First-principles data

CsLuTe$_{2}$ (R-3m), (11-20) surface plane, thickness t = 6.6 Å
functional: PBEsol
surface energy per unit area: 0.5 J/m²

Zr$_{3}$MnAl$_{3}$Si$_{2}$ (P-62m), (10-10) surface plane, thickness t = 11.4 Å
functional: PBEsol
work function Φ: 3.7 eV

MoVS$_{3}$Se (Cm), 2D slab, 1-layer
functional: LDA
remark: doubtful: it includes the strain energy of another functional's geometry
formation energy: -0.9 eV per atom

Sc$_{2}$ZrN$_{3}$ (P-3m1), Mo atom occupying a Zr lattice site, 1 in every 4 substituted
functional: PET-MAD-S 1.6 (machine-learned potential)
energy of substitution: 3.2 eV

CaAu$_{4}$Al$_{8}$Si (P4mm), neutral vacant Au site (site 3 of 4), supercell size: 28 atoms, reference: pure elements
functional: r2SCAN
ΔE$_{f}$: 3.2 eV

InAl$_{2}$AsSb$_{2}$ (Imm2), (100) surface plane, thickness t = 10.8 Å
functional: r2SCAN
calculated band gap E$_{g}$: 1.1 eV

AgCu$_{5}$Zn$_{4}$ (P4/mmm)
functional: PBEsol
lowest zone-center optical phonon frequency (negative if imaginary): 69.15 cm⁻¹

YZrGe, (100) film, about 8 Å thick (on the ordered crystal's own axes), with La for the outermost Y
functional: PBEsol
work function Φ: 3.1 eV

TaMo$_{3}$CN (Imm2), (100) surface plane, thickness t = 4.3 Å
functional: r2SCAN
calculated band gap E$_{g}$: 0.0 eV

TaWSe$_{3}$Te (P-6m2), neutral vacant Se site (site 3 of 3), 36-atom supercell
functional: TM
average DOS within approximately ±0.4 eV of the Fermi level: 0.479 states/eV per atom

K$_{5}$PdAgO$_{2}$ (P4/mmm)
functional: PBEsol
average volume per atom: 29 Å³ per atom

MnPt$_{5}$ (Cmmm)
functional: MGGAC
net spin moment: 0.9 Bohr magnetons per atom

Ru$_{3}$CoRh$_{2}$Al$_{6}$ (Cmmm), neutral vacant Al site (14-fold site), 36-atom supercell
functional: HISS
average DOS within approximately ±0.4 eV of the Fermi level: 0.322 states/eV per atom

NbVMo$_{2}$Se$_{6}$Te$_{2}$ (Imm2)
functional: r2SCAN+D3(BJ)
formation energy: -0.7 eV per atom

(110) AlCl₆Fr₂Na surface (Fm-3m), 14.6 Å film
functional: r2SCAN
surface energy per unit area: 0.3 J/m²

ThSi2-type yttrium disilicide (I4$_{1}$/amd), (110) surface plane, thickness t = 11.1 Å
functional: r2SCAN+SOC
surface energy per unit area: 0.8 J/m²

AuAg$_{4}$Ga (Amm2), neutral antisite Au on the Ga sublattice, 36-atom supercell
functional: r2SCAN
average DOS within approximately ±0.4 eV of the Fermi level: 0.258 states/eV per atom

Ru$_{2}$Rh$_{2}$NiAl$_{5}$ (P4mm), (110) surface plane, thickness t = 8.4 Å
functional: HSE06
remark: doubtful: it includes the strain energy of another functional's geometry
surface energy per unit area: 2.3 J/m²

GaAl$_{4}$N$_{5}$ (I-4), (100) surface plane, thickness t = 10.4 Å
functional: TASK
electron affinity (EA): 3.9 eV

Cu2ZnGeTe4 (I-4), Sc substituting for Cu (site 2 of 2), 1 in 8
functional: HSE06
energy of substitution: -0.8 eV

Ag2HgGeTe4 (I-4), Cd substituting for Hg, 1 in 4
functional: BEEF-vdW
remark: doubtful: it includes the strain energy of another functional's geometry
energy of substitution: -0.8 eV

Au$_{2}$Al (Cmc2$_{1}$), (010) surface plane, thickness t = 8.8 Å
functional: AM05
remark: doubtful: it includes the strain energy of another functional's geometry
surface energy per unit area: 1.4 J/m²

U$_{2}$Rh$_{2}$In (P4/mbm), (100) surface plane, thickness t = 3.8 Å
functional: BEEF-vdW
net spin moment: 0.9 Bohr magnetons per atom

LiBeAs (P6$_{3}$mc), (11-20) surface plane, thickness t = 7.7 Å
functional: PBEsol
surface energy per unit area: 0.9 J/m²